First-principles data

formula & system & theory & remark & isotropic Ga-69 hyperfine coupling constant of the atom with the largest spin density, charge state -2 [MHz] \\
\hline
nitrogen vacancy near the Al$_{2}$O$_{3}$/Al$_{0.25}$Ga$_{0.75}$N(0001) interface & 1.5 Å into the Al0.25Ga0.75N from interface 1, the Ga face, (0001), of Al0.25Ga0.75N against Al2O3, at a site bonded to 1 Al + 3 Ga & HSE06 hybrid DFT & one site in one model; this method missed its lab check & 1771.3 \\